Compound, System, Method, Remark, Result
O interstitial defect in amorphous InGaZnO₄, "charge -2, as an oxide ion, with O bonded to Ga at 1.87 Å, In at 2.11 Å, In at 2.11 Å", DFT-r2SCAN, a learned potential made the glass, highest harmonic vibrational frequency of the defect atoms (host fixed) 617 1/cm; Bader charge q_Bader of that O -1.29 e
O interstitial in amorphous In-Ga-O (In:Ga = 1:2), "charge -2, as an oxide ion, with O bonded to Ga at 1.88 Å, Ga at 1.92 Å, Ga at 1.92 Å", DFT-r2SCAN, a learned potential made the glass, highest harmonic vibrational frequency of the defect atoms (host fixed) 626 1/cm; Bader charge q_Bader of that O -1.31 e
interstitial F in amorphous In-Ga-Zn-O with an In:Ga:Zn atomic ratio of 1:1:4, "charge -1, as a fluoride ion, with F bonded to Zn at 2.02 Å, Zn at 2.07 Å, In at 2.23 Å", DFT-r2SCAN, a learned potential made the glass, highest harmonic vibrational frequency of the defect atoms (host fixed) 375 1/cm; Bader charge q_Bader of that F -0.80 e
Cl_O defect in a-In-Ga-Zn-O with a cation ratio of In:Ga:Zn = 5:1:6, "charge +1, as a chloride ion, with Cl bonded to Zn at 2.33 Å, Zn at 2.37 Å, Zn at 2.48 Å", DFT-r2SCAN, a learned potential made the glass, highest harmonic vibrational frequency of the defect atoms (host fixed) 300 1/cm; Bader charge q_Bader of that Cl -0.66 e
Cl interstitial in amorphous In-Ga-O (In:Ga = 3:1), "charge -1, as a chloride ion, with Cl bonded to In at 2.63 Å, In at 2.72 Å, In at 2.84 Å", DFT-r2SCAN, a learned potential made the glass, highest harmonic vibrational frequency of the defect atoms (host fixed) 263 1/cm; Bader charge q_Bader of that Cl -0.68 e
F_O defect in a-In-Ga-Zn-O with a cation ratio of In:Ga:Zn = 1:3:6, "charge: +1, species: fluoride, F neighbors: Ga 1.93 Å, Zn 2.09 Å, Zn 2.29 Å", DFT-r2SCAN, a learned potential made the glass, highest harmonic vibrational frequency of the defect atoms (host fixed) 392 1/cm; Bader charge q_Bader of that F -0.80 e
interstitial O in amorphous In-Ga-Zn-O with an In:Ga:Zn atomic ratio of 3:2:1, "charge -2, as an oxide ion, with O bonded to Ga at 1.89 Å, Ga at 1.97 Å, In at 2.12 Å", DFT-r2SCAN, a learned potential made the glass, highest harmonic vibrational frequency of the defect atoms (host fixed) 556 1/cm; Bader charge q_Bader of that O -1.31 e
Cl_O defect in a-In-Ga-Zn-O with a cation ratio of In:Ga:Zn = 5:1:3, "charge +1, as a chloride ion, with Cl bonded to Zn at 2.55 Å, In at 2.61 Å, In at 2.69 Å, In at 2.73 Å", DFT-r2SCAN, a learned potential made the glass, highest harmonic vibrational frequency of the defect atoms (host fixed) 259 1/cm; Bader charge q_Bader of that Cl -0.68 e
F interstitial in amorphous In-Zn-O (In:Zn = 5:1), "Q = -1, fluoride ion, CN = 2, F–Zn/F–In distances 1.94/2.15 Å", DFT-r2SCAN, a learned potential made the glass, highest harmonic vibrational frequency of the defect atoms (host fixed) 456 1/cm; Bader charge q_Bader of that F -0.80 e
interstitial F in amorphous In-Zn oxide (In:Zn = 2:1), "charge -1, as a fluoride ion, with F bonded to Zn at 2.04 Å, In at 2.25 Å, Zn at 2.26 Å", DFT-r2SCAN, a learned potential made the glass, highest harmonic vibrational frequency of the defect atoms (host fixed) 333 1/cm; Bader charge q_Bader of that F -0.80 e
N_O defect in a-In-Ga-Zn-O with a cation ratio of In:Ga:Zn = 2:3:1, "charge -1, as a nitride ion, with N bonded to Ga at 1.85 Å, Ga at 1.93 Å, Ga at 2.01 Å, In at 2.22 Å", DFT-r2SCAN, a learned potential made the glass, highest harmonic vibrational frequency of the defect atoms (host fixed) 752 1/cm; Bader charge q_Bader of that N -1.62 e
interstitial F in amorphous In-Ga-Zn-O with an In:Ga:Zn atomic ratio of 2:1:1, "charge -1, as a fluoride ion, with F bonded to Zn at 2.10 Å, Zn at 2.19 Å, In at 2.26 Å", DFT-r2SCAN, a learned potential made the glass, highest harmonic vibrational frequency of the defect atoms (host fixed) 314 1/cm; Bader charge q_Bader of that F -0.80 e
substitutional chlorine impurity (Cl_O) in an amorphous oxide of In and Zn in the atomic ratio 1:2, "charge +1, as a chloride ion, with Cl bonded to Zn at 2.33 Å, Zn at 2.51 Å, In at 2.70 Å", DFT-r2SCAN, a learned potential made the glass, highest harmonic vibrational frequency of the defect atoms (host fixed) 266 1/cm; Bader charge q_Bader of that Cl -0.68 e
Cl_O defect in amorphous In₂O₃, "charge +1, as a chloride ion, with Cl bonded to In at 2.48 Å, In at 2.53 Å, In at 2.68 Å, In at 2.82 Å", DFT-r2SCAN, a learned potential made the glass, highest harmonic vibrational frequency of the defect atoms (host fixed) 285 1/cm; Bader charge q_Bader of that Cl -0.63 e
one added water molecule (whole or as two hydroxyls) in amorphous In-Ga oxide (In:Ga = 2:1), "charge 0, as a whole molecule, with O bonded to In at 2.39 Å", DFT-r2SCAN, a learned potential made the glass, highest harmonic vibrational frequency of the defect atoms (host fixed) 3289 1/cm; Bader charge q_Bader of that O -1.29 e
one added water molecule (whole or as two hydroxyls) in amorphous In-Ga oxide (In:Ga = 1:1), "charge 0, as two hydroxyls, with O bonded to In at 2.15 Å, Ga at 2.19 Å, In at 2.34 Å, and O bonded to In at 2.21 Å, In at 2.29 Å", DFT-r2SCAN, a learned potential made the glass, highest harmonic vibrational frequency of the defect atoms (host fixed) 3680 1/cm; mean Bader charge on those oxygen atoms -1.27 e